| crystal | symmetry | case | functional | remark | result |
|---|---|---|---|---|---|
| hexagonal tantalum disilicide (TaSi2) | #180 | freestanding nanowire (growth direction [10-10], diameter 0.45 nm), modeled as a periodic Ta3Si6 cell of 9 atoms | RPBE on rescaled r2SCAN geometries | this method missed its lab check on elements' work functions; partly reconstructed from the ideal cut | electron work function 4.37 eV |
| adlayer of dmap on Al/Cu-terminated θ-CuAl2(101) | - | 1.88 nm² cell, dmap: 1-dimethylamino-2-propoxide | rev-vdW-DF2 | - | eΦ at an adsorbate coverage of 0.5 per nm² 3.68 eV; adsorbate Bader charge, averaged over the adlayer, at 0.5 adsorbates/nm² -0.98 e; eΦ at an adsorbate coverage of 1.1 per nm² 2.98 eV; adsorbate Bader charge, averaged over the adlayer, at 1.1 adsorbates/nm² -1.03 e; eΦ at an adsorbate coverage of 1.6 per nm² 2.48 eV; adsorbate Bader charge, averaged over the adlayer, at 1.6 adsorbates/nm² -1.05 e |
| cubic triniobium aluminide (Nb3Al) | #223 | freestanding 0.46 nm thick membrane with (100) surface orientation, made, 3-layer slab, Al/Nb-terminated on both sides | RPBE on rescaled r2SCAN geometries | this method missed its lab check on elements' work functions | electron work function 4.04 eV |
| Ta2Si | I4/mcm | free-standing 0.78 nm thick (101) film, 12 atomic layers, both faces Ta-terminated and cut 0.34 Å above the next Si layer | r2SCAN | this method missed its lab check on elements' work functions | electron work function 4.04 eV |
| TaN | P-6m2 | free-standing 1.3 nm thick (0001) film, 9 atomic layers, both faces Ta-terminated, with 6.7 O atoms/nm² adsorbed in an ordered layer on the top face | r2SCAN | this method missed its lab check on elements' work functions | (Φ_top + Φ_bottom)/2 5.23 eV |
| adsorbed CH3O on the Al/Ru-terminated (110) surface of RuAl | - | lateral cell area: 1.01 nm² | rev-vdW-DF2 | the surface itself rearranges; at best metastable in rev-vdW-DF2; may be far too high, as forms that rebuild the surface were set aside | eΦ at an adsorbate coverage of 12.8 per nm² 3.52 eV; adsorbate Bader charge, averaged over the adlayer, at 12.8 adsorbates/nm² -0.68 e |
| I-adsorbed Au(100) (θ = 8.9 I/nm², initially adsorbate-free surface) | - | A = 1.34 nm² per surface cell | rev-vdW-DF2//r2SCAN+rVV10 | a rebuilt layer, which a real surface needn't reach; r2SCAN+rVV10 missed its lab check on level shifts | E_vac − E_F 5.89 eV; work function shift with respect to the unmodified surface 0.59 eV |
| tetragonal moly disilicide (MoSi2) | #139 | freestanding 1.19 nm thick membrane with (101) surface orientation, made, 12 atomic layers, Si termination top and bottom, bulk-truncated d_12(Si–Mo) = 0.99 Å, ordered O adatoms (7.4 nm⁻²) on the top face only | RPBE on rescaled r2SCAN geometries | this method missed its lab check on elements' work functions | (Φ_top + Φ_bottom)/2 5.58 eV |